Simulation summary

Formula & Space group & System & Method & Mean distance from Pt to its 11 nearest neighbours [Å] \\
\hline
Rh3Pt3Zr4Hf2 & Pmmn, No. 59 & 2/2 SL & DFT-r2SCAN & 2.956 \\